r2SCAN predicts that OsRe3HfY (P63mc) has a shear modulus G of 69 GPa and a modulus of elasticity of 189 GPa. r²SCAN+rVV10 gives SnK3Po3 (P21/c) a net magnetic moment μ of 0.0 μB per atom. r2SCAN gives Co4Ca7Na5N12 (Pm) a K_0 of 65 GPa. r2SCAN predicts that InNaGe2N4 (010) (Pc) (against: water) has an ionization potential (semilocal DFT) of 5.21 eV and a semilocal electron affinity χ = E_vac − E_C of 3.47 eV.